Calculated properties

When an individual Ar atom on a suspended single-layer h-BN membrane with an isolated boron monovacancy is calculated with r2SCAN+rVV10 (remark: r2SCAN+rVV10 missed its lab check on the few such cases measured), the ΔE (free gas → permeation TS) is 5.37 eV, the adsorption energy E_ads in the physisorbed state (negative when bound) is -0.101 eV and the Ea for membrane permeation (from the physisorbed state) is 5.47 eV.
We ran r2SCAN+rVV10 on a free-standing h-BN monolayer with one Cl2 molecule on it and a four-atom pore (one N and its three neighbours removed) whose 6 edge atoms are replaced by O (remark: r2SCAN+rVV10 missed its lab check on the few such cases measured) and found that its ΔE (free gas → permeation TS) is 1.57 eV, its adsorption energy E_ads in the physisorbed state (negative when bound) is -0.299 eV, its potential energy at the intrapore minimum (free-gas limit taken as zero) is 1.15 eV, its Ea for membrane permeation (from the physisorbed state) is 1.87 eV and its overall translocation barrier relative to the in-pore binding site is 0.42 eV.